{"formula": "HgMg2Te4Zn", "sg": "#160", "xc": "DFT (PBEsol)", "stiffness matrix element C13 [GPa]": 27.22, "stiffness matrix element C33 [GPa]": 67.48, "stiffness matrix element C44 [GPa]": 11.54, "Poisson's ratio (Hill)": 0.345, "longitudinal wave velocity of the polycrystalline aggregate [km s⁻¹]": 3.323, "S-wave velocity of the polycrystalline material [km s⁻¹]": 1.616}
{"formula": "C6Si5Sn", "sg": "#157", "xc": "DFT (PBEsol)", "stiffness matrix element C13 [GPa]": 61.50, "stiffness matrix element C33 [GPa]": 497.0, "stiffness matrix element C44 [GPa]": 132.3, "Poisson's ratio (Hill)": 0.189, "empirically estimated Vickers hardness [GPa]": 24.39, "longitudinal wave velocity of the polycrystalline aggregate [km s⁻¹]": 10.11}
{"formula": "AsCuGeTe", "sg": "#160", "xc": "DFT (PBEsol)", "stiffness matrix element C13 [GPa]": 44.07, "stiffness matrix element C33 [GPa]": 108.2, "stiffness matrix element C44 [GPa]": 25.13, "Poisson's ratio (Hill)": 0.366, "longitudinal wave velocity of the polycrystalline aggregate [km s⁻¹]": 3.925, "S-wave velocity of the polycrystalline material [km s⁻¹]": 1.804}
{"formula": "CaIrRhO6", "sg": "P312", "xc": "DFT (PBEsol)", "stiffness matrix element C13 [GPa]": 67.27, "stiffness matrix element C33 [GPa]": 92.45, "stiffness matrix element C44 [GPa]": 42.32, "maximum local spin moment [μB]": 0.619, "Poisson's ratio (Hill)": 0.320, "longitudinal wave velocity of the polycrystalline aggregate [km s⁻¹]": 5.000}
{"formula": "CuHf2Mo", "sg": "#123", "xc": "DFT (PBEsol)", "stiffness matrix element C13 [GPa]": 104.4, "stiffness matrix element C33 [GPa]": 197.7, "stiffness matrix element C44 [GPa]": 61.13, "free-carrier plasma energy averaged over all directions [eV]": 5.078, "unscreened plasma energy in the basal plane [eV]": 5.158, "intraband plasma frequency ωp (E ∥ c) [eV]": 4.913}
{"formula": "CaMgSe2", "sg": "R-3m", "xc": "DFT (PBEsol)", "stiffness matrix element C13 [GPa]": 36.23, "stiffness matrix element C33 [GPa]": 103.0, "stiffness matrix element C44 [GPa]": 39.17, "Poisson's ratio (Hill)": 0.244, "longitudinal wave velocity of the polycrystalline aggregate [km s⁻¹]": 5.111, "S-wave velocity of the polycrystalline material [km s⁻¹]": 2.976}
{"formula": "Rb4CdP2", "sg": "R-3m", "xc": "DFT (PBEsol)", "stiffness matrix element C13 [GPa]": 7.48, "stiffness matrix element C33 [GPa]": 36.77, "stiffness matrix element C44 [GPa]": 5.05, "Poisson's ratio (Hill)": 0.296, "longitudinal wave velocity of the polycrystalline aggregate [km s⁻¹]": 2.851, "S-wave velocity of the polycrystalline material [km s⁻¹]": 1.534}
{"formula": "Ca2O3Sr", "sg": "#164", "xc": "DFT (PBEsol)", "stiffness matrix element C13 [GPa]": 61.91, "stiffness matrix element C33 [GPa]": 200.1, "stiffness matrix element C44 [GPa]": 74.91, "Poisson's ratio (Hill)": 0.229, "longitudinal wave velocity of the polycrystalline aggregate [km s⁻¹]": 7.031, "S-wave velocity of the polycrystalline material [km s⁻¹]": 4.171}